First-principles data

| Crystal | Space group | System | Method | Result |
|---|---|---|---|---|
| Li2PbF6 (lithium hexafluoroplumbate(IV)) | R3 | substitutional magnesium on the lithium site (site 1 of 2), 1-in-8 replacement | r2SCAN meta-GGA | computed maximum bandgap in the neighbourhood of the Fermi energy 4.169 eV |
| RhNiF6 | R-3 | - | r2SCAN meta-GGA | magnetic moment per atom 0.38 Bohr magnetons per atom |
| Hf4Zr8AgAu3 | I4/mmm | - | SCAN+rVV10 | average DOS within approximately ±0.4 eV of the Fermi level 0.828 states/eV per atom |
| hexagonal lanthanum orthophosphate | - | substitutional germanium on the phosphorus site, 1-in-6 replacement | r2SCAN meta-GGA | lattice parameter a 7.253 Å; c 6.549 Å; mean distance between the dopant and its 4 nearest neighbours 1.743 Å; relative change in volume per atom 1.720 % |